Calculations on an ordered monolayer of the alkyne C20H38 (R-C≡CH → RCC* + ½ H2, R = octadecyl) on bare Ru(0001) (5.29 molecules per nm², 1 per cell) with optB88-vdW on rev-vdW-DF2 geometries (remark: this kind of calculation missed its lab check; such changes were mostly too negative; noisy by about 0.05 eV) yield a work function change upon coating of -1.45 eV.
Calculations on an ordered monolayer of the carboxylic acid C13H26O2 (R-COOH → RCOO* + ½ H2, R = dodecyl) on bare Ta(110) substrate (3.72 molecules per nm², 2 per cell) with r2SCAN+rVV10 on rev-vdW-DF2 geometries (remark: this kind of calculation missed its lab check; such changes were mostly too negative; a carboxylate has bent over, and binds through its carbon too) yield a work function change upon coating of -1.54 eV.
With rev-vdW-DF2, we obtain for an ordered monolayer of the thiol C2H6S (R-SH → RS* + ½ H2, R = ethyl) on bare Mo(110) (3.58 molecules per nm², 1 per cell) (remark: this kind of calculation missed its lab check; such changes were mostly too negative) a work function change upon coating of -1.70 eV.
Calculations on an ordered monolayer of the silanetriol C10H7F17O3Si (O-H* + R-Si(OH)3 → O-Si(OH)2R* + H2O, R = 1H,1H,2H,2H-perfluorodecyl) on surface-hydroxylated alpha-Al2O3(0001) with bridged OH groups at an areal density of 15.3 nm⁻² (2.56 molecules per nm², 1 per cell) with rev-vdW-DF2 (remark: this kind of calculation missed its lab check; such changes were mostly too negative; the silanes aren't cross-linked) yield a work function shift relative to the uncoated surface, from the vacuum potential step in the absence of band bending of 0.49 eV.
With r2SCAN+rVV10 on rev-vdW-DF2 geometries, we obtain for an ordered monolayer of the carboxylic acid C13H26O2 (R-COOH → RCOO* + H*, R = dodecyl, H* on a surface anion) on bare (-111) surface of the monoclinic polymorph of HfO2 (2.29 molecules per nm², 1 per cell) (remark: this kind of calculation missed its lab check; such changes were mostly too negative) a work function shift relative to the uncoated surface, from the vacuum potential step in the absence of band bending of -1.47 eV.
Calculations on an ordered monolayer of the amine C8H19N (R-NH2 → RNH2*, R = octyl) on clean Cu2O(111) surface (3.23 molecules per nm², 1 per cell) with optB88-vdW on rev-vdW-DF2 geometries (remark: this kind of calculation missed its lab check; such changes were mostly too negative; a non-stoichiometric surface may be more stable; includes a rearrangement of the surface) yield a work function shift relative to the uncoated surface, from the vacuum potential step in the absence of band bending of -2.48 eV.
With BEEF-vdW on rev-vdW-DF2 geometries, we obtain for an ordered monolayer of the alcohol C4H10O (R-OH → RO* + H*, R = butyl, H* on a surface anion) on clean (101) facet of anatase-phase TiO2 (3.45 molecules per nm², 2 per cell) (remark: this kind of calculation missed its lab check; such changes were mostly too negative; protons moved, so the layer isn't quite the equation's product) a work function shift relative to the uncoated surface, from the vacuum potential step in the absence of band bending of -1.72 eV.
Calculations on an ordered monolayer of the phosphonic acid C12H27O3P (R-PO(OH)2 → RPO3H* + ½ H2, R = dodecyl) on bare Au(111) substrate (4.58 molecules per nm², 1 per cell) with r2SCAN+rVV10 on rev-vdW-DF2 geometries (remark: this kind of calculation missed its lab check; such changes were mostly too negative; without the herringbone reconstruction) yield a work function change upon coating of -1.02 eV.
Calculations on an ordered monolayer of the amine C8H19N (R-NH2 → RNH2*, R = octyl) on bare Cu(100) (3.94 molecules per nm², 1 per cell) with r2SCAN+rVV10 on rev-vdW-DF2 geometries (remark: this kind of calculation missed its lab check; such changes were mostly too negative) yield a work function change upon coating of -2.44 eV.
With BEEF-vdW on rev-vdW-DF2 geometries, we obtain for an ordered monolayer of the amine C12H27N (R-NH2 → RNH2*, R = dodecyl) on bare (001) surface of the monoclinic polymorph of WO3 (1.84 molecules per nm², 1 per cell) (remark: this kind of calculation missed its lab check; such changes were mostly too negative) a work function shift relative to the uncoated surface, from the vacuum potential step in the absence of band bending of -1.26 eV.
Calculations on an ordered monolayer of the carboxylic acid C3H6O2 (R-COOH → RCOO* + H*, R = ethyl, H* on a surface anion) on bare (-111) surface of the monoclinic polymorph of ZrO2 (4.51 molecules per nm², 2 per cell) with optB88-vdW on rev-vdW-DF2 geometries (remark: this kind of calculation missed its lab check; such changes were mostly too negative) yield a work function shift relative to the uncoated surface, from the vacuum potential step in the absence of band bending of -0.90 eV.
Calculations on an ordered monolayer of the phosphonic acid C4H11O3P (R-PO(OH)2 → RPO3H* + ½ H2, R = butyl) on bare Ag(111) (3.47 molecules per nm², 1 per cell) with rev-vdW-DF2 (remark: this kind of calculation missed its lab check; such changes were mostly too negative) yield a work function change upon coating of -0.61 eV.
Calculations on an ordered monolayer of the aminosilane C10H12F5NSi (O-H* + R-SiMe2(NMe2) → O-SiMe2R* + HNMe2, R = pentafluorophenyl) on α-cristobalite SiO2(101) surface with 4.9 single silanol groups per nm² (2.45 molecules per nm², 2 per cell) with BEEF-vdW on rev-vdW-DF2 geometries (remark: this kind of calculation missed its lab check; such changes were mostly too negative) yield a work function shift relative to the uncoated surface, from the vacuum potential step in the absence of band bending of 0.22 eV.
Calculations on an ordered monolayer of the amine C10H6F17N (R-NH2 → RNH2*, R = 1H,1H,2H,2H-perfluorodecyl) on bare W(110) (2.36 molecules per nm², 1 per cell) with r2SCAN+rVV10 on rev-vdW-DF2 geometries (remark: this kind of calculation missed its lab check; such changes were mostly too negative) yield a work function change upon coating of -1.39 eV.
Calculations on an ordered monolayer of the thiol C4H10S (R-SH → RS* + ½ H2, R = butyl) on bare Pt(111) substrate (4.28 molecules per nm², 2 per cell) with r2SCAN+rVV10 on rev-vdW-DF2 geometries (remark: this kind of calculation missed its lab check; such changes were mostly too negative) yield a work function change upon coating of -2.22 eV.
With optB88-vdW on rev-vdW-DF2 geometries, we obtain for an ordered monolayer of the phosphonic acid C12H27O3P (R-PO(OH)2 → RPO3* + H2, R = dodecyl) on bare Co(0001) substrate (3.81 molecules per nm², 1 per cell) (remark: this kind of calculation missed its lab check; such changes were mostly too negative; noisy by about 0.05 eV) a work function change upon coating of -0.81 eV.